Computed values

| compound | case | functional | remark | result |
|---|---|---|---|---|
| hydroxylated monoclinic ZrO2(-111) with 2.3 terminal OH, 2.3 bridging OH and 2.3 H2O per nm² | reaction O-H* + AlMe2(OiPr) → O-AlMe(OiPr)* + CH4 (first ligand exchange), surface supercell of 1.33 nm² | rev-vdW-DF2//r2SCAN+rVV10 | r2SCAN+rVV10 missed its lab check on barriers; other bonds change too | Ea (relative to the adsorbed state) 0.58 eV |
| clean (110)-oriented GaSb surface | reaction NH2N(CH3)2(g) → NH2* + N(CH3)2* (dissociative adsorption; NH2 goes to the Sb atom and N(CH3)2 to the Ga atom) at two bonded surface atoms (bare Ga and bare Sb), surface supercell of 1.58 nm² | r2SCAN+rVV10 | this method missed its lab check on barriers; its electronic state is in doubt | Ea (relative to the adsorbed state) 1.43 eV; ETS relative to separated reactants 0.08 eV; energy barrier of the reverse step 1.59 eV |
| hydrogenated amorphous silicon carbide (SiC:H) with 42% H (modelled as Si40C44H60) | reaction Si-C + CH3OH → Si-OCH3 + H-C of one molecule with one Si-C bond, at the bond with the lowest transition state found | r2SCAN on r2SCAN+rVV10 geometries | barely checked against measurements; the glass is a bond-switching model; probably about 0.2 eV too low, to judge by coupled cluster on molecules; the attacked bond doesn't fully break | barrier height from the molecule's lowest-energy configuration adjacent to the bond 1.41 eV |
| α-cristobalite SiO2(101) with 4.9 single silanols per nm² | reaction O-Mn(EtCp)* + HCOOH → O-Mn(O2CH)* + EtCpH (co-reactant's ligand exchange; following O-H* + Mn(EtCp)2 → O-Mn(EtCp)* + EtCpH; the grafted Mn is bonded to one O and one OH of the surface), 1.63 nm² cell | ωB97M-V//r2SCAN+rVV10 | r2SCAN+rVV10 missed its lab check on barriers | Ea (relative to the adsorbed state) 0.65 eV; ETS relative to separated reactants -0.34 eV; ΔE‡_rev (adsorbed products) 0.91 eV; max(Ej − Ei) over all states i and later states j of the reaction path, including the desorbed state 0.89 eV |